* fluorinated monoclinic HfO2(-111), with 18.3 F per nm², ligand transfer F* + BCl3 → Cl* + BFCl2, which hands Cl to a top Hf atom (originally bonded to 5 F and 3 O; already with 1 Cl in place of as many F), 1.31 nm² cell: r2SCAN+rVV10 (remark: the starting surface has a lower form; the surface is metastable, as it has a lower form) Bader charge on the reacting Hf atom in the transition state 2.72 e, Bader charge on the reacting F atom in the transition state -0.85 e, Bader charge on the reacting B atom in the transition state 2.18 e, Bader charge on the reacting Cl atom in the transition state -0.56 e
* bare Ru(0001), reaction HfCl4 → HfCl3* + Cl* at a full inhibitor layer of pivalic acid (bound by tBuCOOH → C5H9O2* + ½ H2; 3.8 per nm²), less one molecule per cell,, 1.57 nm² cell: r2SCAN+rVV10 (remark: the inhibitors move aside, over an unknown barrier) Bader charge on the reacting Hf atom in the transition state 2.16 e, Bader charge on the reacting Cl atom in the transition state -0.54 e